DFT results

| formula | symmetry | system | method | remark | result |
|---|---|---|---|---|---|
| ordered Ta0.2Nb0.8 | I4/m | (001) surface, film 8.2 angstroms in thickness | PBEsol | - | E_surf 2.6 J m-2 |
| ordered CrFe2Al0.25Ga0.75 | P-43m | - | MACE-MPA-0 (machine-learned potential) | - | bulk elastic modulus 141 GPa |
| NaO2Br | P21/c | (010) surface, film 17.0 angstroms in thickness | r²SCAN+SOC | - | VBM depth below vacuum 4.7 eV |
| ordered Ge0.4Si0.6C | Imm2 | nanosheet, 2 ML | r²SCAN+rVV10 | doubtful | cleavage energy 0.5 J m-2 |
| Mg2Ga2S5 | P-3m1 | - | HSE06+D3(BJ) | - | calculated maximum bandgap in the neighbourhood of the Fermi energy 2.426 eV; calculated HOMO-LUMO energy gap ΔE_HL 2.426 eV |
| Ba3Pt4Sn4 | I-42m | La substituting for Ba, 1 in 9 | PBEsol | - | density of electronic states g(E) within roughly 0.4 eV on either side of the Fermi level 0.614 states/eV per atom |
| Pb3SnSe4 | - | (110) thin film, around 12 Å thick, {100} surface in the parent cubic setting | HSE06 | - | calculated VBM–CBM gap 1.2 eV |
| Rh5Pd | P4/mmm | (110) surface, film 7.6 angstroms in thickness | HSE12s | - | work function φ 5.3 eV |